Calculated properties

## InGaZnO4 in a low-density amorphous state at 5.24 g/cm³, In atom (neighbours O at 2.00, 2.06, 2.12 and 2.12 Å; nearest metal Ga at 3.11 Å; 4.31 Å from the defect) at an O vacancy (charge +1; the missing O was bonded to 2 In and 2 Zn; nearest metals In at 2.2 Å, Zn at 2.4 Å, In at 2.5 Å, Zn at 2.6 Å and Ga at 3.7 Å)
DFT-r2SCAN results
remark: a learned potential made the glass; this form is never the stable one in HSE06
s-channel spin population in the atom's projector augmented-wave sphere: 0.003 electrons
p-orbital spin population in the atom's PAW sphere: 0.002 electrons
d contribution to the atomic spin moment inside the PAW sphere: 0.001 electrons

## amorphous ternary oxide containing gallium and zinc in a mole ratio of 5 to 1, O atom (neighbours Ga at 1.87 Å (which has 4 O), Ga at 1.91 Å (4 O), Ga at 2.07 Å (5 O); H at 2.00 Å; 2.0 Å from the defect) at interstitial H (charge 0; as H on metal; nearest metals Ga at 2.0 Å, Ga at 2.1 Å, Ga at 2.3 Å, Ga at 2.5 Å and Ga at 3.0 Å)
LAK on r2SCAN geometries results
remark: a learned potential made the glass; this form is never the stable one in HSE06
s-channel spin population in the atom's projector augmented-wave sphere: 0.008 electrons
p-orbital spin population in the atom's PAW sphere: 0.156 electrons